Calculated properties

We ran r2SCAN+rVV10 on the reaction Zr-O + NH3 → Zr-NH2 + H-O of one molecule with one Zr-O bond in amorphous ZrSiO4 (at one 2.19 Å bond picked as typical, with the attacked Zr bonded to 7 O, and the leaving O to 1 Si and 2 Zr at angles of 102° and 105° to the bond, with the molecule beside it, before it reacts) (remark: a learned potential made the glass; other bonds change too) and found that its d(Zr–O) between the attacked and leaving atoms is 2.22 Å, its internuclear distance r between the attacked zirconium and the nitrogen of the attacking molecule is 3.79 Å, its distance d(N–H) between the molecule's N and the H being transferred is 1.02 Å and its distance between the leaving-group oxygen and the transferring hydrogen is 3.76 Å.